Ba2OTe (001) grown on ScAlN2 (010) [wurtzite (10-10)] | r²SCAN+rVV10 with HSE06 band edges | Ev(film) - Ev(substrate): 0.02 eV | Ec(film) - Ec(substrate): -1.78 eV
Te_Si substitutional impurity at the Ti5Si3(0001)∥Si(111) interface, at a coverage of 1.95 × 10¹⁴ atoms cm⁻² | HSE06 hybrid DFT (remark: another sort of site lies lower; the contact is strongly strained; the reference site may not be converged; a lone dopant may differ; an idealized interface; the same calculation in r2SCAN failed its lab check) | energy of segregation from the silicon interior to the interface: -2.39 eV | segregation energy E_seg from the Ti5Si3 interior: -0.82 eV | dopant energy difference (Ti5Si3 interior minus Si interior): -1.57 eV
VPt2 contact to β-Ga2O3 (100) | r2SCAN meta-GGA | areal energy density of the interface: 1.37 J m-2
ML SnO/Pb (100) | r²SCAN+rVV10 | rigid work of separation: 0.288 J m-2 | sheet-to-surface distance: 3.418 Å | contact work function: 4.010 eV | VL shift on addition of the two-dimensional layer: -0.146 eV
junction between CaSnO3 and K0.5Ag0.5Ta0.25Nb0.75O3, strained to K0.5Ag0.5Ta0.25Nb0.75O3 (001) | a dielectric-dependent hybrid+SOC | Ev(first layer) - Ev(second layer): -1.010 eV | calculated bandgap of the first layer: 4.951 eV | calculated bandgap of the second layer: 2.798 eV
Ni3Sn4 contact to Ge (100) | r2SCAN meta-GGA | areal energy density of the interface: 0.70 J m-2
ZrSiS (001)/SrCeN2 (10-14) interface | r²SCAN+rVV10 (remark: this method failed a lab check: work of separation) | W_sep: 0.92 J m-2
GaN channel with an Y0.8Si0.2O1.37N0.15 dielectric | r2SCAN meta-GGA (remark: a learned potential made the glass) | mass density of the insulator: 4.619 g/cc | insulator's high-frequency relative permittivity ε∞: 3.712
RuAl (110) contact on TiS3 (001) | r²SCAN+rVV10 with HSE06 band edges (remark: this method failed a lab check: a barrier's change between two metals on one substrate) | electron barrier height: 0.15 eV | hole barrier height: 0.94 eV
4H-SiC channel with a Mg0.7Y0.3O0.84N0.21 dielectric | r²SCAN with hybrid band edges (remark: a learned potential made the glass) | Ev(semiconductor) - Ev(insulator): 1.221 eV
Fm-3m PbS(100) on P-4m2 AlInAs2(001) [zincblende (100)] | r²SCAN+rVV10 | W_sep: 0.78 J m-2 | shortest distance across the interface: 2.78 Å | interfacial dipole: -0.48 eV
MgBe2N2 (10-11) grown on CuSbS2 (001) | r²SCAN+rVV10 with HSE06 band edges | Ev(film) - Ev(substrate): 0.49 eV | Ec(film) - Ec(substrate): 4.28 eV
Hf2Ge (211) contact on MgO (100) | r²SCAN+rVV10 with HSE06 band edges (remark: this method failed a lab check: a barrier's change between two metals on one substrate) | electron barrier height: 2.49 eV | hole barrier height: 4.21 eV
Re-ended rhenium diboride-structured ReB2 (0001)–TiN (001) interface | r²SCAN+rVV10 | W_sep: 2.75 J m-2 | work of adhesion (capped at twice the metal surface energy): 2.75 J m-2 | contact angle: 57 degrees | separation between the metal and substrate slabs: 2.20 Å
RbYS2 (10-14)/La2SiO5 (010) interface | r²SCAN+rVV10 | W_sep: 0.75 J m-2 | shortest distance across the interface: 2.17 Å | interfacial dipole: 0.17 eV
ML MoSSe (Se side down)/Pd (100) | r²SCAN+rVV10 | rigid work of separation: 1.488 J m-2 | sheet-to-surface distance: 2.375 Å | contact work function: 5.165 eV | VL shift on addition of the two-dimensional layer: 0.290 eV
RuAl (110)/tetragonal BaTiO3 (100) interface | r²SCAN+rVV10 (remark: this method failed a lab check: work of separation) | W_sep: 1.94 J m-2
MgAl2Se4 (0001)/SrY2O4 (001) interface | r²SCAN+rVV10 | W_sep: 0.35 J m-2 | shortest distance across the interface: 3.09 Å | interfacial dipole: 0.04 eV
ML ZrSe2/VS2 | r²SCAN+rVV10 with HSE06 band edges (remark: this method failed a lab check: a barrier's change between two contacts, against spectra) | electron barrier height: 0.60 eV | hole barrier height: 0.442 eV
Fd-3m Fe3O4(100) on P4mm BaTiO3(100) | r²SCAN+rVV10 | shortest distance across the interface: 1.92 Å | interfacial dipole: -0.80 eV
SrNbO3 (100)/Ta2Se3 (10-1) interface | r²SCAN+rVV10 | W_sep: 1.10 J m-2 | shortest distance across the interface: 2.59 Å | ΔΦ (film relative to the substrate): -2.32 eV
P4/nmm SrTiN2(001) on Fm-3m CdF2(111) | r²SCAN+rVV10 with HSE06 band edges | Ev(film) - Ev(substrate): 4.88 eV | Ec(film) - Ec(substrate): 1.57 eV
BeTe (110) grown on AlInP2 (100) [zincblende (110)], lattice match 3 | HSE06 hybrid DFT (remark: this method missed its lab check) | Ev(film) - Ev(substrate): 0.30 eV | Ec(film) - Ec(substrate): 0.49 eV
RhTe (10-10) contact on SrGd2O4 (001) | r²SCAN+rVV10 with HSE06 band edges (remark: this method failed a lab check: a barrier's change between two metals on one substrate; 4f levels left out) | electron barrier height: 2.57 eV | hole barrier height: 2.52 eV